{"formula": "Cu self-adatom on Cu(100) with 25 at.% Co in the outermost layer", "xc": "r²SCAN+rVV10", "remark": "not checked against measurements; the added element's arrangement is assumed", "lowest hopping diffusion barrier [eV]": 0.609, "activation energy for adatom exchange with a surface atom [eV]": 0.934}
{"formula": "single Co adatom on one layer of pseudomorphic Mo on Ru(0001)", "xc": "r²SCAN+rVV10", "remark": "not checked against measurements; functionals disagree on its spin; the added element's arrangement is assumed", "lowest hopping diffusion barrier [eV]": 0.136}